formula; symmetry; case; functional; remark; defect formation enthalpy ΔH_f [eV]
Ga4Al4N7P; Cm; neutral N vacancy (site 7 of 7), 32-atom cell, from the pure elements; DFT (r2SCAN); -; 5.50
Be17Hf2; No. 166; neutral Va_Be center (12-fold site), 38-atom cell, Be-rich; r2SCAN+SOC; -; 2.10
Pt3Ag3Te8; R-3m; neutral Te-on-Ag antisite (6-fold site), 28-atom cell, from the pure elements; r2SCAN+D3(BJ)-ATM; doubtful; 0.50
Ni5GaSe8; No. 119; neutral Ni_i center, 28-atom cell, from the pure elements; DFT (r2SCAN); -; 0.59
Al5PSb4; I-4; neutral Al vacancy (next to 1 P and 3 Sb), 40-atom cell, from the pure elements; PET-OMat-S (machine-learned potential); -; 2.74
HfFe4Pd; F-43m; neutral Fe vacancy, 24-atom cell, from the pure elements; DFT-PBEsol; -; 1.92
GeSi5; No. 186; neutral Si_Ge center, 48-atom cell, Ge-rich; hybrid DFT (HSE06); -; -0.08
ordered Si0.5Sn0.5; No. 44; neutral Va_Si center (site 1 of 5), 30-atom cell, Sn-rich; vdW-DF-cx; doubtful: it includes the strain energy of another functional's geometry; 1.67
LuPb2SbO6; No. 12; neutral Lu_Pb center, 30-atom cell, from the pure elements; SevenNet-l3i5 (machine-learned potential); -; -4.32
ZrFeCo2; No. 12; neutral Va_Zr center (20-fold site), 36-atom cell, from the pure elements; DFT-PBEsol; doubtful: it relaxed to a cell whose proportions differ from the given one's by over 8%; 4.30
half-Heusler VCoGe; -; neutral antisite vanadium on the Co sublattice, 24-atom cell, from the pure elements; SevenNet-l3i5 (machine-learned potential); -; 1.59
double perovskite cesium sodium iron chloride; No. 225; neutral Cs_i center, 30-atom cell, from the pure elements; PET-OMat-S (machine-learned potential); -; -0.72
Rh14CuAl; No. 123; neutral Va_Rh center (site 3 of 5), 32-atom cell, from the pure elements; hybrid DFT (HSE06); doubtful: it includes the strain energy of another functional's geometry; 2.23
PdNb2S2Se4; C2/m; neutral O interstitial, 27-atom cell, from the pure elements; rVV10; -; -0.60
YHSe2; -; neutral Va_Se center (3-fold site) in a sheet, 32-atom cell, from the pure elements; DFT (r2SCAN); -; 1.47
Cu2TeBr6; R-3; neutral Br vacancy, 36-atom cell, from the pure elements; rVV10; -; 1.86
Sc2RhIn8; No. 123; neutral Va_In center (site 3 of 3), 33-atom cell, from the pure elements; DFT-PBEsol; -; 1.27
Pt6AuGa; P4/mmm; neutral Ga vacancy, 32-atom cell, from the pure elements; GAM; doubtful: it includes the strain energy of another functional's geometry; 3.07
Au4Ag7Sb; No. 12; neutral N_i center, 36-atom cell, from the pure elements; hybrid DFT (HSE06); doubtful: it includes the strain energy of another functional's geometry; 3.52
Hg3ZrS2Cl6; No. 14; neutral Cl_S center, 48-atom cell, from the pure elements; DFT-PBEsol; -; 1.02
ordered Ba2AuAs0.5P0.5; No. 10; neutral Va_As center, 32-atom cell, from the pure elements; r2SCAN+D3(BJ)-ATM; -; 2.78
Mg3Ir2RhSn3; P-62m; neutral Mg-on-Sn antisite, 27-atom cell, from the pure elements; DFT (r2SCAN); doubtful; 0.22
RbLi2InCl6; No. 148; neutral Va_Cl center, 30-atom cell, from the pure elements; hybrid DFT (HSE06); -; 3.03
antarcticite (CaH12O6Cl2); -; neutral Va_O center (4-fold site), 42-atom cell, from the pure elements; DFT (LDA); doubtful: it includes the strain energy of another functional's geometry; 3.98
Hf4TaSSe9; No. 1; neutral Va_Hf center (site 2 of 4), 30-atom cell, from the pure elements; rVV10; doubtful: the cell, or its vacuum, may be too small for this result; 4.99
Sc2TiZnN; No. 123; neutral Va_N center, 30-atom cell, from the pure elements; DFT-PBEsol; -; 5.03
Mg2Cd4Se3Te3; Cm; neutral Cd vacancy (site 1 of 4), 36-atom cell, from the pure elements; r2SCAN+SOC; doubtful: it includes the strain energy of another functional's geometry; 3.11
NaBaIrH6; F-43m; neutral Na-on-Ir antisite, 72-atom cell, from the pure elements; SCAN+rVV10; doubtful: it includes the strain energy of another functional's geometry; 8.27
ordered Hf0.75Ti0.25Ir3; No. 123; neutral Va_Ir center (site 1 of 5), 32-atom cell, from the pure elements; DFT (r2SCAN); doubtful; 2.98
YRhGa; No. 62; neutral Ga_Rh center, 24-atom cell, from the pure elements; SG4; doubtful: it includes the strain energy of another functional's geometry; 0.40
Cd6SSeTe4; No. 8; neutral Va_Cd center (site 5 of 6), 24-atom cell, from the pure elements; SCAN+rVV10; doubtful: it includes the strain energy of another functional's geometry; 3.14
ScZr12Al3; No. 123; neutral Va_Zr center (site 1 of 5), 32-atom cell, from the pure elements; PET-OMat-S (machine-learned potential); -; 1.96